Relaxed structures from a DFT study of these cases:
- interstitial H in VSi2 (P6222)
- interstitial H next to a vacancy of V in VSi2 (P6222)
- off-center H on Si's site in VSi2 (P6222)

They can include metastable forms and reference structures, such as a clean host or a free molecule. Learned potentials proposed many of the starting structures, and made any amorphous part.

A periodic cell (HSi161V81), relaxed in r2SCAN:
243
Lattice="13.5865 0 0 -6.7932 11.7662 0 0 0 18.989" pbc="T T T"
V 3.426 1.967 1.008
Si 5.704 3.286 1.047
Si -1.143 4.56 1.046
Si 5.628 0.644 1.073
Si 10.17 0.638 1.056
Si 1.149 0.677 1.08
V -1.126 1.963 1.058
V 7.936 1.963 1.052
Si 10.223 3.284 1.056
Si 3.371 4.529 1.083
Si 7.91 4.564 1.054
V -3.397 5.885 1.052
V 1.133 5.892 1.064
V 5.666 5.884 1.055
Si -1.105 7.205 1.056
Si 3.425 7.199 1.059
Si 7.956 7.207 1.057
Si -3.414 8.483 1.054
Si 1.109 8.482 1.055
Si 5.637 8.487 1.059
V -5.651 9.81 1.066
V -1.123 9.803 1.052
V 3.402 9.808 1.056
Si -3.361 11.131 1.051
Si 1.159 11.131 1.057
Si 5.704 11.14 1.061
Si 1.217 3.246 1.169
V 6.789 0.004 3.165
V 11.329 0.004 3.165
Si 4.427 1.349 3.156
Si 9.059 1.276 3.165
Si 0.103 1.352 3.162
Si 6.787 2.635 3.159
Si 11.333 2.635 3.169
V 9.06 3.917 3.165
V -0.056 3.95 3.168
V 4.594 3.956 3.154
Si 2.261 5.103 3.153
Si -2.265 5.192 3.157
Si 6.801 5.195 3.166
Si 0.003 6.563 3.167
Si 4.527 6.562 3.16
Si 9.06 6.559 3.165
V -2.263 7.843 3.166
V 2.264 7.823 3.164
V 6.794 7.845 3.163
Si -4.528 9.105 3.165
Si 0.002 9.121 3.164
Si 4.529 9.121 3.164
Si -2.259 10.502 3.157
Si 2.265 10.488 3.164
Si 6.792 10.504 3.171
V -4.526 11.691 3.165
H 2.234 2.557 4.114
Si 3.348 3.259 5.199
Si 3.408 0.624 5.267
Si 7.948 0.638 5.272
Si 12.492 0.645 5.257
V 1.131 1.967 5.304
V 5.643 1.966 5.266
V 10.185 1.961 5.276
Si -1.167 3.282 5.281
Si 7.899 3.281 5.273
Si 1.128 4.56 5.263
Si 5.693 4.566 5.278
Si 10.213 4.562 5.274
V -1.135 5.883 5.274
V 3.398 5.87 5.258
V 7.929 5.882 5.277
Si -3.424 7.203 5.273
Si 1.106 7.201 5.271
Si 5.635 7.204 5.272
Si -1.106 8.484 5.271
Si 3.421 8.48 5.272
Si 7.946 8.481 5.276
V -3.4 9.804 5.265
V 1.131 9.806 5.274
V 5.655 9.804 5.275
Si -5.69 11.127 5.278
Si -1.162 11.131 5.268
Si 3.373 11.128 5.272
Si 1.109 0.638 7.389
Si 5.634 0.639 7.379
Si 10.162 0.637 7.384
V -1.133 1.962 7.385
V 3.394 1.964 7.37
V 7.924 1.96 7.383
Si 1.161 3.293 7.385
Si 5.681 3.282 7.379
Si 10.213 3.283 7.384
Si 3.368 4.545 7.359
Si -1.16 4.562 7.386
Si 7.897 4.559 7.384
V 1.129 5.883 7.381
V 5.659 5.882 7.384
V 10.188 5.884 7.386
Si -1.109 7.207 7.384
Si 3.418 7.197 7.379
Si 7.949 7.205 7.385
Si -3.424 8.484 7.383
Si 1.106 8.481 7.382
Si 5.632 8.481 7.384
V -1.132 9.807 7.382
V 3.394 9.803 7.382
V 7.923 9.803 7.385
Si -3.372 11.127 7.382
Si 1.156 11.127 7.382
Si 5.684 11.131 7.378
V 2.264 -0.001 9.495
V 6.791 0.001 9.493
V 11.321 0 9.494
Si -0.001 1.279 9.495
Si 4.526 1.279 9.49
Si 9.056 1.277 9.493
Si 2.265 2.643 9.492
Si 6.79 2.646 9.491
Si 11.321 2.645 9.494
V -0.001 3.921 9.495
V 4.528 3.923 9.491
V 9.056 3.922 9.495
Si -2.266 5.2 9.495
Si 2.268 5.198 9.486
Si 6.792 5.2 9.494
Si 0 6.566 9.494
Si 4.527 6.566 9.492
Si 9.056 6.567 9.495
V -2.266 7.844 9.494
V 2.264 7.844 9.493
V 6.792 7.844 9.494
Si -4.53 9.122 9.494
Si -0.001 9.121 9.493
Si 4.527 9.121 9.493
Si -2.265 10.489 9.493
Si 2.264 10.489 9.493
Si 6.79 10.489 9.493
Si 3.423 0.639 11.603
Si 7.95 0.639 11.603
Si 12.479 0.638 11.605
V 1.132 1.961 11.604
V 5.66 1.961 11.603
V 10.189 1.961 11.604
Si -1.159 3.284 11.605
Si 3.371 3.285 11.604
Si 7.898 3.283 11.603
Si 1.159 4.562 11.602
Si 5.685 4.561 11.603
Si 10.215 4.561 11.605
V -1.132 5.883 11.605
V 3.396 5.883 11.604
V 7.924 5.883 11.604
Si -3.423 7.206 11.605
Si 1.106 7.205 11.604
Si 5.634 7.205 11.604
Si -1.106 8.482 11.604
Si 3.422 8.482 11.604
Si 7.95 8.483 11.604
V -3.397 9.805 11.604
V 1.132 9.805 11.604
V 5.66 9.805 11.604
Si -5.688 11.127 11.604
Si -1.158 11.127 11.603
Si 3.37 11.127 11.604
Si 1.107 0.639 13.714
Si 5.636 0.638 13.713
Si 10.165 0.639 13.715
V -1.132 1.961 13.716
V 3.397 1.961 13.714
V 7.926 1.961 13.714
Si 1.157 3.285 13.715
Si 5.687 3.284 13.713
Si 10.217 3.283 13.715
Si -1.157 4.561 13.716
Si 3.368 4.563 13.719
Si 7.9 4.561 13.714
V -3.396 5.883 13.715
V 1.133 5.883 13.716
V 5.661 5.883 13.715
Si -1.105 7.205 13.715
Si 3.423 7.205 13.715
Si 7.951 7.206 13.714
Si -3.422 8.483 13.715
Si 1.108 8.482 13.715
Si 5.635 8.482 13.715
V -5.661 9.805 13.715
V -1.131 9.805 13.714
V 3.398 9.805 13.714
Si -3.37 11.128 13.714
Si 1.16 11.127 13.714
Si 5.688 11.126 13.716
V 2.265 0 15.824
V 6.795 -0.001 15.823
V 11.324 0.001 15.826
Si 0.001 1.278 15.826
Si 4.531 1.278 15.823
Si 9.058 1.278 15.825
Si 2.264 2.645 15.824
Si 6.794 2.644 15.824
Si 11.324 2.646 15.827
V 0.002 3.923 15.83
V 4.531 3.923 15.824
V 9.058 3.922 15.824
Si -2.264 5.2 15.825
Si 2.256 5.197 15.841
Si 6.794 5.2 15.824
Si 0.002 6.566 15.826
Si 4.528 6.565 15.827
Si 9.058 6.568 15.824
V -2.263 7.845 15.824
V 2.266 7.844 15.826
V 6.794 7.845 15.825
Si -4.528 9.123 15.825
Si 0.002 9.122 15.824
Si 4.53 9.122 15.826
Si -2.261 10.489 15.826
Si 2.266 10.489 15.825
Si 6.797 10.49 15.829
Si 3.418 0.638 17.928
Si 7.953 0.638 17.934
Si 12.481 0.641 17.937
V 1.131 1.965 17.935
V 5.655 1.961 17.938
V 10.189 1.961 17.934
Si -1.154 3.281 17.938
Si 3.371 3.288 17.928
Si 7.902 3.286 17.934
Si 5.687 4.565 17.933
Si 10.218 4.561 17.934
V -1.129 5.882 17.933
V 3.399 5.882 17.945
V 7.928 5.886 17.933
Si -3.421 7.207 17.933
Si 1.111 7.199 17.934
Si 5.638 7.209 17.935
Si -1.104 8.482 17.933
Si 3.423 8.482 17.938
Si 7.952 8.489 17.937
V -3.394 9.805 17.934
V 1.133 9.805 17.935
V 5.662 9.809 17.939
Si -5.687 11.139 17.947
Si -1.153 11.131 17.938
Si 3.373 11.127 17.936
Si 1.155 4.534 17.982

A periodic cell (HSi161V81), relaxed in r2SCAN:
243
Lattice="13.5865 0 0 -6.7932 11.7662 0 0 0 18.989" pbc="T T T"
V 3.423 1.968 0.997
Si 5.699 3.287 1.049
Si -3.362 11.131 1.05
Si 5.623 0.645 1.079
Si 10.169 0.637 1.056
Si 1.158 0.69 1.077
V -1.12 1.96 1.066
V 7.933 1.961 1.054
Si 1.219 3.252 1.139
Si 10.226 3.282 1.058
Si 3.365 4.524 1.086
Si -1.137 4.555 1.055
Si 7.909 4.562 1.056
V -3.392 5.882 1.055
V 1.137 5.891 1.064
V 5.666 5.884 1.055
Si -1.102 7.203 1.057
Si 3.425 7.197 1.059
Si 7.957 7.205 1.057
Si -3.412 8.482 1.053
Si 1.11 8.483 1.055
Si 5.637 8.484 1.058
V -5.65 9.809 1.065
V -1.124 9.802 1.053
V 3.401 9.807 1.056
Si 1.157 11.13 1.057
Si 5.706 11.139 1.059
V 6.788 0.003 3.167
Si 0.058 1.275 3.16
Si 9.057 1.274 3.165
Si 4.399 1.371 3.164
Si 6.782 2.632 3.16
Si 11.329 2.631 3.17
V -0.024 3.921 3.182
V 4.583 3.949 3.159
V 9.061 3.915 3.165
Si 2.27 5.126 3.161
Si -2.269 5.191 3.164
Si 6.797 5.19 3.17
Si 0.004 6.56 3.167
Si 4.528 6.561 3.16
Si 9.058 6.556 3.165
V -2.263 7.841 3.165
V 2.265 7.826 3.165
V 6.793 7.839 3.164
Si -4.525 9.1 3.163
Si 0 9.12 3.165
Si 4.526 9.117 3.165
Si -2.26 10.507 3.157
Si 2.263 10.486 3.164
Si 6.789 10.476 3.17
V -4.531 11.682 3.164
V 4.53 11.759 3.164
H 1.298 2.724 3.598
Si 3.326 3.238 5.174
Si 7.947 0.637 5.274
Si 12.478 0.649 5.263
Si 3.382 0.67 5.251
V 1.103 1.987 5.276
V 5.657 1.959 5.271
V 10.182 1.963 5.275
Si -1.173 3.287 5.288
Si 7.895 3.282 5.272
Si 1.156 4.565 5.269
Si 5.676 4.557 5.282
Si 10.208 4.563 5.276
V -1.137 5.886 5.275
V 3.395 5.887 5.262
V 7.927 5.883 5.277
Si -3.426 7.205 5.273
Si 1.102 7.205 5.271
Si 5.634 7.203 5.274
Si -1.11 8.488 5.271
Si 3.421 8.48 5.276
Si 7.944 8.481 5.276
V -3.407 9.811 5.263
V 1.127 9.807 5.274
V 5.653 9.806 5.277
Si -5.695 11.129 5.277
Si -1.174 11.139 5.268
Si 3.368 11.128 5.274
Si 3.372 4.534 7.339
Si 1.106 0.64 7.387
Si 5.633 0.641 7.381
Si 10.162 0.638 7.385
V -1.131 1.961 7.384
V 3.394 1.962 7.382
V 7.926 1.961 7.384
Si 1.155 3.284 7.382
Si 5.682 3.279 7.38
Si 10.213 3.285 7.385
Si -1.159 4.567 7.387
Si 7.897 4.56 7.384
V -3.399 5.886 7.385
V 1.129 5.885 7.381
V 5.659 5.882 7.384
Si -1.109 7.21 7.384
Si 3.418 7.198 7.383
Si 7.949 7.206 7.385
Si -3.424 8.488 7.382
Si 1.105 8.483 7.383
Si 5.632 8.482 7.384
V -1.133 9.809 7.381
V 3.395 9.804 7.384
V 7.923 9.807 7.382
Si -3.372 11.138 7.372
Si 1.155 11.127 7.383
Si 5.683 11.132 7.381
V 2.263 0 9.493
V 6.79 0.001 9.493
V 11.32 0 9.495
Si -0.002 1.278 9.495
Si 4.526 1.278 9.492
Si 9.056 1.278 9.494
Si 2.264 2.645 9.493
Si 6.791 2.646 9.492
Si 11.321 2.645 9.495
V -0.001 3.923 9.493
V 4.526 3.922 9.487
V 9.056 3.922 9.495
Si -2.266 5.201 9.495
Si 2.272 5.196 9.479
Si 6.792 5.2 9.493
Si 0 6.567 9.494
Si 4.527 6.566 9.492
Si 9.056 6.568 9.495
V -2.266 7.846 9.494
V 2.263 7.844 9.493
V 6.792 7.845 9.494
Si -4.531 9.123 9.493
Si -0.002 9.123 9.493
Si 4.527 9.122 9.494
Si -2.269 10.49 9.49
Si 2.263 10.489 9.494
Si 6.79 10.489 9.493
Si 3.421 0.639 11.603
Si 7.95 0.639 11.604
Si 12.479 0.639 11.606
V 1.132 1.961 11.604
V 5.66 1.961 11.602
V 10.189 1.961 11.604
Si -1.158 3.284 11.605
Si 3.371 3.285 11.603
Si 7.898 3.283 11.604
Si 1.16 4.564 11.599
Si 5.685 4.561 11.602
Si 10.215 4.561 11.605
V -1.132 5.883 11.604
V 3.396 5.883 11.602
V 7.924 5.883 11.604
Si -3.423 7.206 11.605
Si 1.106 7.205 11.604
Si 5.634 7.205 11.604
Si -1.107 8.482 11.604
Si 3.422 8.483 11.604
Si 7.951 8.483 11.604
V -3.397 9.805 11.604
V 1.131 9.805 11.604
V 5.66 9.805 11.605
Si -5.688 11.127 11.603
Si -1.159 11.126 11.602
Si 3.369 11.127 11.605
Si 1.107 0.639 13.713
Si 5.637 0.638 13.712
Si 10.165 0.639 13.715
V -1.132 1.962 13.715
V 3.397 1.961 13.712
V 7.926 1.961 13.714
Si 1.157 3.286 13.713
Si 5.688 3.284 13.713
Si 10.217 3.283 13.715
Si -1.157 4.561 13.716
Si 3.368 4.563 13.718
Si 7.9 4.561 13.714
V -3.396 5.883 13.715
V 1.133 5.883 13.715
V 5.661 5.883 13.714
Si -1.105 7.205 13.715
Si 3.423 7.205 13.715
Si 7.952 7.206 13.714
Si -3.422 8.483 13.715
Si 1.108 8.482 13.715
Si 5.635 8.482 13.715
V -5.66 9.805 13.715
V -1.131 9.805 13.714
V 3.398 9.805 13.715
Si -3.369 11.127 13.714
Si 1.16 11.127 13.714
Si 5.688 11.126 13.716
V 2.265 0 15.822
V 6.795 -0.001 15.823
V 11.324 0 15.826
Si 0 1.277 15.823
Si 4.531 1.278 15.821
Si 9.059 1.277 15.826
Si 2.265 2.645 15.82
Si 6.795 2.644 15.824
Si 11.324 2.645 15.827
V 0.002 3.922 15.83
V 4.532 3.923 15.823
V 9.059 3.921 15.825
Si -2.263 5.199 15.826
Si 2.258 5.198 15.838
Si 6.795 5.2 15.824
Si 0.002 6.565 15.826
Si 4.528 6.565 15.827
Si 9.059 6.567 15.824
V -2.263 7.844 15.824
V 2.266 7.843 15.827
V 6.795 7.844 15.825
Si -4.528 9.122 15.825
Si 0.002 9.121 15.825
Si 4.53 9.122 15.827
Si -2.26 10.489 15.826
Si 2.266 10.488 15.825
Si 6.797 10.488 15.829
Si 3.42 0.636 17.924
Si 7.953 0.638 17.935
Si 12.482 0.642 17.937
V 1.132 1.962 17.924
V 5.655 1.96 17.938
V 10.189 1.96 17.935
Si -1.154 3.279 17.94
Si 3.372 3.289 17.924
Si 7.902 3.285 17.936
Si 5.687 4.564 17.933
Si 10.22 4.558 17.936
V -1.128 5.88 17.936
V 3.398 5.881 17.945
V 7.928 5.884 17.934
Si -3.42 7.204 17.934
Si 1.111 7.199 17.935
Si 5.639 7.207 17.935
Si -1.103 8.481 17.934
Si 3.424 8.481 17.939
Si 7.953 8.487 17.937
V -3.394 9.803 17.934
V 1.133 9.805 17.935
V 5.663 9.808 17.939
Si -5.687 11.138 17.947
Si -1.153 11.131 17.941
Si 3.373 11.127 17.936
Si 1.155 4.537 17.974
